Computed values

scalar-relativistic r²SCAN predicts that a pair of neutral Si and Pd atoms in vacuum (lowest electronic state found) has an energy of the HOMO with the atoms 1.1 Å apart of -4.44 eV, an energy of the HOMO with the atoms 1.2 Å apart of -4.18 eV, an energy of the HOMO with the atoms 1.3 Å apart of -4.03 eV, an energy of the HOMO with the atoms 1.4 Å apart of -4.24 eV, an energy of the HOMO with the atoms 1.5 Å apart of -4.37 eV and an energy of the HOMO with the atoms 1.6 Å apart of -4.46 eV.

scalar-relativistic r²SCAN predicts that an isolated pair of neutral S and Kr atoms (lowest electronic state found) has an energy of the HOMO with the atoms 0.2 Å apart of -3.34 eV, an energy of the HOMO with the atoms 0.25 Å apart of -4.39 eV, an energy of the HOMO with the atoms 0.3 Å apart of -5.91 eV, an energy of the HOMO with the atoms 0.35 Å apart of -4.57 eV, an energy of the HOMO with the atoms 0.4 Å apart of -3.75 eV and an energy of the HOMO with the atoms 0.45 Å apart of -2.98 eV.

scalar-relativistic r²SCAN gives a pair of neutral C and La atoms in vacuum (lowest electronic state found) an energy of the HOMO with the atoms 0.15 Å apart of -1.77 eV, an energy of the HOMO with the atoms 0.2 Å apart of -1.95 eV, an energy of the HOMO with the atoms 0.25 Å apart of -1.57 eV, an energy of the HOMO with the atoms 0.3 Å apart of -3.26 eV, an energy of the HOMO with the atoms 0.35 Å apart of -1.26 eV and an energy of the HOMO with the atoms 0.4 Å apart of -2.69 eV.

scalar-relativistic r²SCAN predicts that a pair of neutral Mg and Br atoms in vacuum (lowest electronic state found) (remark: the basis may hold a barely bound electron too tightly) has an energy of the HOMO with the atoms 0.6 Å apart of -0.98 eV.

scalar-relativistic r²SCAN predicts that a pair of neutral Na and Tl atoms in vacuum (lowest electronic state found) has an energy of the HOMO with the atoms 0.25 Å apart of -2.48 eV, an energy of the HOMO with the atoms 0.3 Å apart of -3.60 eV, an energy of the HOMO with the atoms 0.35 Å apart of -4.32 eV, an energy of the HOMO with the atoms 0.4 Å apart of -5.21 eV, an energy of the HOMO with the atoms 0.45 Å apart of -4.82 eV and an energy of the HOMO with the atoms 0.5 Å apart of -5.75 eV.

scalar-relativistic r²SCAN predicts that a pair of neutral Ga and Ta atoms in vacuum (lowest electronic state found) has an energy of the HOMO with the atoms 2.4 Å apart of -4.36 eV.

scalar-relativistic r²SCAN gives a pair of neutral Rb and Ta atoms in vacuum (lowest electronic state found) an energy of the HOMO with the atoms 0.35 Å apart of -3.59 eV, an energy of the HOMO with the atoms 0.4 Å apart of -4.14 eV, an energy of the HOMO with the atoms 0.45 Å apart of -4.12 eV, an energy of the HOMO with the atoms 0.5 Å apart of -4.85 eV, an energy of the HOMO with the atoms 0.6 Å apart of -4.78 eV and an energy of the HOMO with the atoms 0.7 Å apart of -4.68 eV.

scalar-relativistic r²SCAN gives the isolated neutral Ca–Ca diatomic system (lowest electronic state found) an energy of the HOMO with the atoms 3 Å apart of -3.01 eV, an energy of the HOMO with the atoms 3.25 Å apart of -2.75 eV, an energy of the HOMO with the atoms 3.5 Å apart of -3.15 eV and an energy of the HOMO with the atoms 3.75 Å apart of -3.22 eV.

scalar-relativistic r²SCAN gives an isolated pair of neutral Kr and Ir atoms (lowest electronic state found) an energy of the HOMO with the atoms 0.8 Å apart of -3.80 eV, an energy of the HOMO with the atoms 0.9 Å apart of -5.63 eV, an energy of the HOMO with the atoms 1 Å apart of -5.54 eV, an energy of the HOMO with the atoms 1.1 Å apart of -5.19 eV, an energy of the HOMO with the atoms 1.2 Å apart of -4.97 eV and an energy of the HOMO with the atoms 1.3 Å apart of -4.84 eV.

scalar-relativistic r²SCAN gives a pair of neutral H and V atoms in vacuum (lowest electronic state found) an energy of the HOMO with the atoms 1.2 Å apart of -4.05 eV and an energy of the HOMO with the atoms 1.3 Å apart of -4.17 eV.

scalar-relativistic r²SCAN gives an isolated pair of neutral Ne and Ta atoms (lowest electronic state found) an energy of the HOMO with the atoms 2 Å apart of -4.20 eV, an energy of the HOMO with the atoms 2.2 Å apart of -4.29 eV, an energy of the HOMO with the atoms 2.4 Å apart of -4.38 eV, an energy of the HOMO with the atoms 2.6 Å apart of -4.47 eV, an energy of the HOMO with the atoms 2.8 Å apart of -4.54 eV and an energy of the HOMO with the atoms 3 Å apart of -4.59 eV.

scalar-relativistic r²SCAN gives an isolated pair of neutral Br and Ba atoms (lowest electronic state found) an energy of the HOMO with the atoms 0.3 Å apart of -3.26 eV, an energy of the HOMO with the atoms 0.35 Å apart of -2.52 eV, an energy of the HOMO with the atoms 0.4 Å apart of -2.37 eV, an energy of the HOMO with the atoms 0.45 Å apart of -3.36 eV, an energy of the HOMO with the atoms 0.5 Å apart of -4.30 eV and an energy of the HOMO with the atoms 0.6 Å apart of -3.16 eV.